Computed values

r2SCAN+rVV10 predicts that polar orthorhombic Hf0.5Zr0.5O2 with Ce substituting for 6.25% of the cations ((001) film, +3% epitaxial strain, one Hf15Zr15Ce2O64 SQS supercell) has a Bader charge of Ce (average) of 2.42 e, a Bader charge of Hf (average) of 2.73 e, a Bader charge of Zr (average) of 2.69 e and a Bader charge of O (average) of -1.35 e. r2SCAN+rVV10 predicts that non-polar orthorhombic (Pbcn) HfO2 with Ce on 6.25% of the cation sites (clamped to the polar phase's (001) plane at 0% biaxial strain, in its own lowest orientation, one quasi-random Hf30Ce2O64 cell) has a Bader charge of Ce (average) of 2.44 e, a Bader charge of Hf (average) of 2.74 e and a Bader charge of O (average) of -1.36 e.